Q: What does r2SCAN+rVV10 give for a single Si adatom on bare TiC(100)?
A: The shortest distance to an C atom at the most stable adsorption site is 1.78 Å, the zad − z_top(clean) at the lowest-energy site is 1.79 Å, the atoms-in-molecules (AIM) charge at the lowest-energy site is 0.80 e and the adatom spin moment magnitude (Hirshfeld) at the preferred adsorption site is 0.00 μB.